{"compound": "tetragonal AlFe6Ge", "space_group": "P4/mmm", "method": "r2SCAN", "average volume of iron atoms by Bader partitioning [Å^3]": 12.5, "average volume of aluminum atoms by Bader partitioning [Å^3]": 7.1, "average volume of germanium atoms by Bader partitioning [Å^3]": 14.7}
{"compound": "monoclinic Dy3SbO3", "space_group": "C2/m", "method": "r2SCAN", "average volume of dysprosium atoms by Bader partitioning [Å^3]": 15.2, "average volume of antimony atoms by Bader partitioning [Å^3]": 38.9, "average volume of oxygen atoms by Bader partitioning [Å^3]": 14.7}
{"compound": "tetragonal Rh4Fe3Si", "space_group": "I4/mmm", "method": "r2SCAN", "average volume of iron atoms by Bader partitioning [Å^3]": 10.2, "average volume of rhodium atoms by Bader partitioning [Å^3]": 16.0, "average volume of silicon atoms by Bader partitioning [Å^3]": 10.4}
{"compound": "rhombohedral IrFe8Nb3", "space_group": "R3m", "method": "r2SCAN", "average volume of niobium atoms by Bader partitioning [Å^3]": 14.2, "average volume of iron atoms by Bader partitioning [Å^3]": 12.1, "average volume of iridium atoms by Bader partitioning [Å^3]": 20.1}
{"compound": "sodalite-type Al3Li4Si3O12Cl", "method": "r2SCAN", "average volume of lithium atoms by Bader partitioning [Å^3]": 3.5, "average volume of aluminum atoms by Bader partitioning [Å^3]": 3.5, "average volume of silicon atoms by Bader partitioning [Å^3]": 2.8, "average volume of oxygen atoms by Bader partitioning [Å^3]": 18.4, "average volume of chlorine atoms by Bader partitioning [Å^3]": 44.4}
{"compound": "tetragonal AlZn4Pt5", "space_group": "P4/mmm", "method": "r2SCAN", "average volume of platinum atoms by Bader partitioning [Å^3]": 19.3, "average volume of zinc atoms by Bader partitioning [Å^3]": 10.3, "average volume of aluminum atoms by Bader partitioning [Å^3]": 4.5}
{"compound": "NaTl2PS4", "space_group": "I-42m", "method": "r2SCAN+rVV10", "average volume of sodium atoms by Bader partitioning [Å^3]": 10.0, "average volume of thallium atoms by Bader partitioning [Å^3]": 28.4, "average volume of phosphorus atoms by Bader partitioning [Å^3]": 10.7, "average volume of sulfur atoms by Bader partitioning [Å^3]": 30.1}
{"compound": "trigonal Zn8AgMg3", "space_group": "P3m1", "method": "r2SCAN", "average volume of magnesium atoms by Bader partitioning [Å^3]": 6.4, "average volume of silver atoms by Bader partitioning [Å^3]": 21.3, "average volume of zinc atoms by Bader partitioning [Å^3]": 18.5}
{"compound": "Gd2Ti2O7", "space_group": "Cmc21", "method": "r2SCAN", "average volume of gadolinium atoms by Bader partitioning [Å^3]": 14.4, "average volume of titanium atoms by Bader partitioning [Å^3]": 7.0, "average volume of oxygen atoms by Bader partitioning [Å^3]": 12.8}
{"compound": "monoclinic PtPd6Mo2", "space_group": "C2/m", "method": "r2SCAN", "average volume of molybdenum atoms by Bader partitioning [Å^3]": 13.2, "average volume of palladium atoms by Bader partitioning [Å^3]": 15.1, "average volume of platinum atoms by Bader partitioning [Å^3]": 17.3}
{"compound": "L10 VIr", "space_group": "P4/mmm", "method": "r2SCAN", "average volume of vanadium atoms by Bader partitioning [Å^3]": 9.1, "average volume of iridium atoms by Bader partitioning [Å^3]": 18.3}
{"compound": "SrRh2Ga9", "space_group": "P6/mmm", "method": "r2SCAN", "average volume of strontium atoms by Bader partitioning [Å^3]": 20.7, "average volume of rhodium atoms by Bader partitioning [Å^3]": 18.7, "average volume of gallium atoms by Bader partitioning [Å^3]": 18.2}
{"compound": "tetragonal Ru2YP2", "space_group": "I4/mmm", "method": "r2SCAN", "average volume of yttrium atoms by Bader partitioning [Å^3]": 14.3, "average volume of ruthenium atoms by Bader partitioning [Å^3]": 16.2, "average volume of phosphorus atoms by Bader partitioning [Å^3]": 15.5}
{"compound": "HfPd2Au", "space_group": "P4/mmm", "method": "r2SCAN", "average volume of hafnium atoms by Bader partitioning [Å^3]": 12.7, "average volume of palladium atoms by Bader partitioning [Å^3]": 17.9, "average volume of gold atoms by Bader partitioning [Å^3]": 19.2}
{"compound": "orthorhombic Au2NaRbSe2", "space_group": "Amm2", "method": "r2SCAN+rVV10", "average volume of rubidium atoms by Bader partitioning [Å^3]": 26.5, "average volume of sodium atoms by Bader partitioning [Å^3]": 11.4, "average volume of gold atoms by Bader partitioning [Å^3]": 31.4, "average volume of selenium atoms by Bader partitioning [Å^3]": 35.4}
{"compound": "C14 Laves phase Re2Sm", "method": "r2SCAN", "average volume of samarium atoms by Bader partitioning [Å^3]": 16.6, "average volume of rhenium atoms by Bader partitioning [Å^3]": 20.3}
{"compound": "orthorhombic ZnRhMg3", "space_group": "Pmmn", "method": "r2SCAN", "average volume of magnesium atoms by Bader partitioning [Å^3]": 7.2, "average volume of rhodium atoms by Bader partitioning [Å^3]": 37.7, "average volume of zinc atoms by Bader partitioning [Å^3]": 31.1}
{"compound": "tetragonal Ag3SrSi", "space_group": "P4/nmm", "method": "r2SCAN", "average volume of strontium atoms by Bader partitioning [Å^3]": 19.4, "average volume of silver atoms by Bader partitioning [Å^3]": 22.9, "average volume of silicon atoms by Bader partitioning [Å^3]": 20.5}
{"compound": "orthorhombic Al5ZnCo6", "space_group": "Cmmm", "method": "r2SCAN", "average volume of cobalt atoms by Bader partitioning [Å^3]": 16.7, "average volume of zinc atoms by Bader partitioning [Å^3]": 10.8, "average volume of aluminum atoms by Bader partitioning [Å^3]": 4.9}
{"compound": "orthorhombic Al2Ag3Sr", "space_group": "Pnma", "method": "r2SCAN", "average volume of strontium atoms by Bader partitioning [Å^3]": 21.3, "average volume of silver atoms by Bader partitioning [Å^3]": 27.3, "average volume of aluminum atoms by Bader partitioning [Å^3]": 13.0}
{"compound": "alluaudite-like NaCo3H2As3O12", "method": "r2SCAN+U", "average volume of sodium atoms by Bader partitioning [Å^3]": 8.6, "average volume of cobalt atoms by Bader partitioning [Å^3]": 9.5, "average volume of hydrogen atoms by Bader partitioning [Å^3]": 1.2, "average volume of arsenic atoms by Bader partitioning [Å^3]": 7.5, "average volume of oxygen atoms by Bader partitioning [Å^3]": 14.2}
{"compound": "monoclinic ZrGaBr5", "space_group": "C2/c", "method": "r2SCAN+rVV10", "average volume of gallium atoms by Bader partitioning [Å^3]": 27.3, "average volume of zirconium atoms by Bader partitioning [Å^3]": 12.8, "average volume of bromine atoms by Bader partitioning [Å^3]": 38.2}
{"compound": "BaSm2PtO5", "space_group": "P4/mbm", "method": "r2SCAN", "average volume of barium atoms by Bader partitioning [Å^3]": 22.7, "average volume of samarium atoms by Bader partitioning [Å^3]": 14.5, "average volume of platinum atoms by Bader partitioning [Å^3]": 18.4, "average volume of oxygen atoms by Bader partitioning [Å^3]": 12.4}
{"compound": "orthorhombic Li2CsBrCl2", "space_group": "Cmcm", "method": "r2SCAN+rVV10", "average volume of cesium atoms by Bader partitioning [Å^3]": 39.4, "average volume of lithium atoms by Bader partitioning [Å^3]": 3.5, "average volume of bromine atoms by Bader partitioning [Å^3]": 41.6, "average volume of chlorine atoms by Bader partitioning [Å^3]": 37.3}
{"compound": "orthorhombic CuPtNi2", "space_group": "Cmmm", "method": "r2SCAN", "average volume of nickel atoms by Bader partitioning [Å^3]": 10.6, "average volume of platinum atoms by Bader partitioning [Å^3]": 16.3, "average volume of copper atoms by Bader partitioning [Å^3]": 10.9}
{"compound": "tetragonal FeLi6Br6Cl2", "space_group": "I4/mmm", "method": "r2SCAN+U", "average volume of lithium atoms by Bader partitioning [Å^3]": 3.9, "average volume of iron atoms by Bader partitioning [Å^3]": 11.7, "average volume of bromine atoms by Bader partitioning [Å^3]": 35.4, "average volume of chlorine atoms by Bader partitioning [Å^3]": 32.8}
{"compound": "rhombohedral Zn16RhY2", "space_group": "R3m", "method": "r2SCAN", "average volume of yttrium atoms by Bader partitioning [Å^3]": 16.3, "average volume of rhodium atoms by Bader partitioning [Å^3]": 18.8, "average volume of zinc atoms by Bader partitioning [Å^3]": 15.1}
{"compound": "orthorhombic CrI2", "space_group": "Cmc2_1", "method": "r2SCAN+U+rVV10", "average volume of chromium atoms by Bader partitioning [Å^3]": 14.0, "average volume of iodine atoms by Bader partitioning [Å^3]": 43.4}
{"compound": "orthorhombic TiPb15O17", "space_group": "Pmm2", "method": "r2SCAN+rVV10", "average volume of lead atoms by Bader partitioning [Å^3]": 24.7, "average volume of titanium atoms by Bader partitioning [Å^3]": 7.7, "average volume of oxygen atoms by Bader partitioning [Å^3]": 13.9}
{"compound": "monoclinic Zn2CuSc2", "space_group": "C2/m", "method": "r2SCAN", "average volume of scandium atoms by Bader partitioning [Å^3]": 12.4, "average volume of copper atoms by Bader partitioning [Å^3]": 19.6, "average volume of zinc atoms by Bader partitioning [Å^3]": 21.6}
{"compound": "monoclinic Ni3Ca2O8", "space_group": "C2/m", "method": "r2SCAN+U", "average volume of calcium atoms by Bader partitioning [Å^3]": 12.0, "average volume of nickel atoms by Bader partitioning [Å^3]": 6.8, "average volume of oxygen atoms by Bader partitioning [Å^3]": 12.4}
{"compound": "cubic GaNiFeV", "space_group": "F-43m", "method": "r2SCAN", "average volume of vanadium atoms by Bader partitioning [Å^3]": 9.9, "average volume of iron atoms by Bader partitioning [Å^3]": 12.5, "average volume of nickel atoms by Bader partitioning [Å^3]": 12.8, "average volume of gallium atoms by Bader partitioning [Å^3]": 12.8}